Crystal	System	Method	Remark	Result
GaAs(110) slab, initially bare, with Br surface coverage of 1.5 atoms per square nanometre	reaction Br(g) → Br(surface), surface area of 1.35 nm² per cell	HSE06//r²SCAN+rVV10	r2SCAN+rVV10 missed its lab check on metals	mean energy of reaction for building up this coverage from zero -2.36 eV
Ge(110):H, one H on each top Ge atom, after substituting Cl for 8.8 H per nm²	reaction H(surface) + HCl(g) → Cl(surface) + H2(g), surface area of 1.36 nm² per cell	r²SCAN+rVV10	this method missed its lab check on metals	mean energy of reaction for building up this coverage from zero -0.49 eV; avg. reaction energy, initial coverage 6.6 nm⁻², final coverage as stated -0.21 eV
initially bare Si0.5Ge0.5(100), with buckled dimers (p(2×2)), after adsorbing 3.3 Cl per nm²	reaction Cl(g) → Cl(surface), 1.23 nm² cell	HSE06//r²SCAN+rVV10	r2SCAN+rVV10 missed its lab check on metals; one random arrangement of the alloy	mean energy of reaction for building up this coverage from zero -3.75 eV
initially bare ZrN(100) with 2.4 N per nm² removed and 2 O put in place of each	reaction N(surface) + O2(g) → 2 O(surface) + 1/2 N2(g), surface area of 0.84 nm² per cell	r²SCAN+rVV10	not checked against measurements; a rebuilt layer, which a real surface needn't reach	mean energy of reaction for building up this coverage from zero -6.10 eV
initially bare tetragonal SrTiO3(001), TiO2-ended, after replacing 0.8 O per nm² by 2 Br each	reaction O(surface) + Br2(g) → 2 Br(surface) + 1/2 O2(g), 1.21 nm² cell	RPBE//r²SCAN+rVV10	not checked against measurements	mean energy of reaction for building up this coverage from zero -0.18 eV
W(110) with 14.2 × 10¹⁴ Cl atoms/cm² adsorbed onto its 0.5 ML (2×1) phase of threefold-hollow O	reaction 1/2 Cl2(g) → Cl(surface), surface area of 1.13 nm² per cell	r²SCAN+rVV10	this method missed its lab check; a rebuilt layer, which a real surface needn't reach	mean energy of reaction for building up this coverage from zero -1.58 eV; avg. reaction energy, initial coverage 10.6 nm⁻², final coverage as stated -1.03 eV
clean (2×2) adatom-reconstructed Si(111) surface, with rest atoms, after uptake of 3.9 F atoms/nm²	reaction F(g) → F(surface), surface area of 1.53 nm² per cell	rev-vdW-DF2//r²SCAN+rVV10	r2SCAN+rVV10 missed its lab check on metals	mean energy of reaction for building up this coverage from zero -5.75 eV
rearranged configuration of clean monoclinic ZrO$_{2}$(001) after F-for-O substitution (2.8 O nm⁻², 2 F per O)	reaction O(surface) + 2 HF(g) → 2 F(surface) + H2O(g), surface area of 1.07 nm² per cell	rev-vdW-DF2//r²SCAN+rVV10	not checked against measurements	mean energy of reaction for building up this coverage from zero -2.53 eV; avg. reaction energy, initial coverage 0.9 nm⁻², final coverage as stated -2.38 eV